DFT results

Compound  Theory  Length of the reacting Ta–F bond in the first reactant [angstrom]  Mayer bond order (MBO) of the reactive Ta–F bond in the first reactant  Ta partial charge in the first reactant (Hirshfeld scheme) [e]  r(H-O) for the reacting bond of reactant 2 [angstrom]  BO_Mayer(H–O) of the reacting bond in reactant 2
protolytic elimination of HF from Ta(CH3O)2F3 + CH3OH to form Ta(CH3O)3F2 in the gas phase  ωB97X-D3(BJ)  1.92  0.92  0.94  0.96  0.98